DFT results

Within r2SCAN, LaYH2O4 [P-1] (2 + 2 superlattice) is found to have a theoretical energy band gap of 4.4 eV.